| compound | space group | case | experiment | theory | remark | result |
|---|---|---|---|---|---|---|
| La3Ni2Ge2 | Immm | - | - | r2SCAN+rVV10 | - | volume 23.4 Å³ per atom |
| Sn3Se4 | C2/m | - | - | HSE06 | doubtful: it includes the strain energy of another functional's geometry | formation energy -0.34 eV per atom |
| Sc2GaSb | Cmcm | - | - | r2SCAN | - | density of states within about 0.2 eV of the Fermi level 0.425 states/eV per atom; shear modulus (Hill average) 43.57 GPa; Young's modulus (Hill average) 108.5 GPa; Poisson's ratio (Hill average) 0.245; longitudinal speed of sound in a polycrystal 5.021 km/s; transverse speed of sound in a polycrystal 2.918 km/s |
| Cd2LaInSi | I4mm, tetragonal | - | - | PET-MAD-S 1.6 (machine-learned potential) | - | lowest optical phonon at the zone centre (negative if imaginary) 56.44 cm⁻¹ |
| MnCo2Sn | Fm-3m, cubic | - | saturation moment per atom = 1.24 μB (low temperature compared to Tc, SQUID magnetometry) | r2SCAN | - | magnetic moment 1.30 μB per atom |
| Sr2NbIrO6 | Fm-3m, cubic | - | - | r2SCAN | - | volume 12.8 Å³ per atom |
| Mo3MnSe8 | R-3m, rhombohedral | with the lattice vectors of Cr3MnSe8 | - | r2SCAN+rVV10 | - | density of states within about 0.4 eV of the Fermi level 0.616 states/eV per atom; spin polarisation near the Fermi level 14.24 %; largest spin moment on one atom 3.666 μB |
| Ti4MoAl3 | P4/mmm, tetragonal | - | - | rSCAN | - | density of states within about 0.2 eV of the Fermi level 0.673 states/eV per atom |
| ZrNb2Ti3Ge2Si | Amm2 | - | - | optB86b-vdW | doubtful: it includes the strain energy of another functional's geometry | formation energy -0.69 eV per atom |
| RbCrTe2O8 | P-3, trigonal | - | - | CHGNet 0.3.0 (machine-learned potential) | - | lowest optical phonon at the zone centre (negative if imaginary) 41.61 cm⁻¹ |
| BaTl2MoWO8 | R3m, rhombohedral | - | - | HSE06 | - | volume 18.7 Å³ per atom |
| Li2CdGeSe2Te2 | Fmm2, orthorhombic | - | - | PET-OMAD-S (machine-learned potential) | - | bulk modulus 32 GPa |